Simulation summary

With DFT (PBEsol), we obtain for monoclinic Ga3AlAs3Sb(010) surface (space group #8) (film 8.2 angstroms in thickness) a mean distance to the nearest neighbour of 2.473 Å, a distance between the film's outermost nuclei of 7.087 Å and a shortest distance between two atoms of 2.440 Å.
With optB88-vdW, we obtain for rutile-type RuO2(001) surface (film 6.2 angstroms in thickness) a work function of 4.8 eV. In experiments on RuO2 (P42/mnm), the work function is 5.1 eV.
With revPBE, we obtain for the (100) surface of GeSiN2O (space group P21) (9.7 Å film) an electron affinity of 3.7 eV.
With PET-OMat-S (machine-learned potential), we obtain for cubic Ti4Fe8Sn3C (space group #221) an elastic Debye temperature of 437.7 K.